DFT results

We ran DFT (LDA) on Hg4S3Te (space group I-42m) (Fmm2 order) and found that its volume is 26.8 Å³/atom.

We ran PBE+U on tetragonal Cs2KNiF5 (space group No. 127) and found that its net magnetic moment is 0.22 μB/atom.